Calculated properties

Crystal & Space group & System & Theory & Remark & Result \\
\hline
a-InGaO (In:Ga = 1:2) & - & O vacancy (charge +1; the missing O was bonded to 1 In and 2 Ga; nearest metals Ga at 1.7 Å, In at 2.1 Å, Ga at 2.5 Å, In at 3.1 Å and Ga at 3.6 Å) & HSE06 on r²SCAN geometries & not checked against measurements; a learned potential made the glass; this form is never the stable one in HSE06 & root-mean-square width of the entire electron spin resonance spectrum arising from indium, gallium and hydrogen hyperfine interactions 160.6 mT; rms EPR linewidth ΔB$_{rms}$ (whole pattern, In, Ga and H hyperfine structure, top-contributing nucleus left out) 55.4 mT; PR_spin (fraction of cell, ≈180 atoms) 0.040 \\
TiN (titanium mononitride) & Fm$\bar{3}$m & open step along [11$\bar{2}$] on the N-terminated (111) surface, step of single-layer height, not reconstructed, (153) vicinal model, terrace width = 4.5 Å, energetically preferred edge termination (PBEsol, midpoint chemical potentials), lowest edge coordination number 3 at N, step excess ΔN_N = −1 per period with respect to bulk and terraces & RPBE on rescaled PBEsol geometries & such dipoles came out smaller than the few measured ones & step-edge dipole p$_{step}$ per unit cell along the step (positive if the work function drops) 2.279 D \\
ZrO$_2$ (polar orthorhombic Pca2₁) doped with Be on 9.38% of the cation sublattice and charge-balanced by vacancies on 4.69% of O sites & - & no applied stress, one SQS realization with cell contents Zr$_{29}$Be$_3$O$_{61}$ & DFT-LDA & the polar phase is strongly distorted; a more distorted form of the stress-free polar phase is lower & one third of the trace of the static dielectric tensor at fixed strain 23.0; ε$_{11}$^S (static, a = long axis) 20.7; low-frequency dielectric constant along [010], clamped cell 22.3; κ along the polar axis c (static, fixed strain) 26.0 \\
HF-mediated Ge–Si bond scission in the SiGe model cluster GeH$_2$(OH)-SiH$_3$ in water & - & extra explicit H2O: 3, etchant: 1 mol/L, pathway: direct, no adduct & B3LYP-D4/C-PCM & this method missed its lab check; ωB97M-V's barriers for Ge and SiGe are far above those from measured etch rates & ΔG(lower → upper point) at T = 25 °C using the barrier-determining pair from ωB97M-V 159.6 kJ mol⁻¹ \\